Simulation summary

bare TiN(100) surface, tricarbonyl(1,3-cyclohexadiene)ruthenium adsorbed on a full inhibitor layer of 3-hexyne (bound by hexyne → C6H9* + ½ H2; 2.8 per nm²), 1.78 nm² cell | r²SCAN+rVV10 | nearest-neighbor distance from the molecule's O to surface Ti: 2.51 Å | h(Ru) of the precursor above the uppermost heavy atom of the unperturbed layer: 0.5 Å | net charge of the adsorbed molecule by Bader charge analysis: -0.05 e
clean (111) facet of Cu, reaction CCTBA → Co2(CO)5(C6H10)* + CO* (CCTBA = dicobalt hexacarbonyl tert-butylacetylene) at a full inhibitor layer of aniline (bound by aniline → C6H6N* + ½ H2; 5.4 per nm²), 1.48 nm² cell | r²SCAN+rVV10 (remark: not checked against measurements; a structure isn't fully relaxed; a surface atom is drawn up, over an unknown barrier; from a constrained structure, not a true saddle; its electronic state is in doubt) | transition-state level, with the zero of energy at the separated reactants: 1.45 eV | activation barrier relative to the adsorbed state: 2.12 eV
amorphous HfO2 with 6.7 OH per nm², reaction O-H* + ZrCp(NMe2)3 → O-Zr(C5H5)(NMe2)2* + HNMe2 (ZrCp(NMe2)3 = (cyclopentadienyl)tris(dimethylamido)zirconium) at a full inhibitor layer of (dimethylamino)trimethylsilane (bound by SiMe3(NMe2) + H* → SiC3H9* + C2H7N; 2.5 per nm²), less one molecule per cell,, 1.19 nm² cell | r²SCAN+rVV10 (remark: an unconfirmed saddle; one patch of a glass that a learned potential made) | partial charge of the reacting H atom at the transition state from Bader analysis: 0.61 e | partial charge of the reacting Zr atom at the transition state from Bader analysis: 2.31 e | partial charge of the reacting N atom at the transition state from Bader analysis: -1.23 e
bare W(110), reaction MoO2Cl2 → MoO2Cl* + Cl* at a full inhibitor layer of butanethiol (bound by BuSH → C4H9S* + ½ H2; 6.1 per nm²), 1.48 nm² cell, gas at 10 Pa | transition-state theory on rev-vdW-DF2//r²SCAN+rVV10 (remark: not checked against measurements; from a constrained structure, not a true saddle; the adsorbed precursor is ionized, so this holds only at about one per cell; the inhibitors move aside, over an unknown barrier; the top may be a constrained point on the way into the layer; with estimated vibrations) | log₁₀ of the net reaction rate per surface site (s⁻¹) at 250 °C, side reactions ignored: -22.6 | log₁₀ of the net reaction rate per surface site (s⁻¹) at 400 °C, side reactions ignored: -17.7 | log₁₀ of the net reaction rate per surface site (s⁻¹) at 550 °C, side reactions ignored: -14.5
clean (0001) facet of Ru, reaction HfCp(NMe2)3 → C11H22HfN3* + H* (by C-H scission; HfCp(NMe2)3 = (cyclopentadienyl)tris(dimethylamido)hafnium) at a full inhibitor layer of butyltrihydroxysilane (bound by Si(nBu)(OH)3 → SiC4H11O3* + ½ H2; 5.1 per nm²), less one molecule per cell,, 1.57 nm² cell | r²SCAN+rVV10 (remark: not checked against measurements; a product has no bond to the surface, and might desorb; the reference layer relaxed to a lower form) | reaction energy from the separated reactants to the adsorbed products: 0.45 eV
methylated a-SiO$_2$ representing SiOCH, with surface densities of 2.8 nm⁻² for Si-CH$_3$ and 1.4 nm⁻² for OH, reaction C2H3O2* + N2H4 → AcOH + NHNH2* at a full inhibitor layer of acetic acid (bound by AcOH + OH* → C2H3O2* + H2O; 0.7 per nm²), 1.45 nm² cell | optB88-vdW//r²SCAN+rVV10 (remark: r2SCAN+rVV10 missed its lab check on layers' densities and losses; a higher saddle may lie on the way; one patch of a glass that a learned potential made; the slab may have a lower form) | activation barrier relative to the adsorbed state: 0.78 eV | transition-state level, with the zero of energy at the separated reactants: 0.19 eV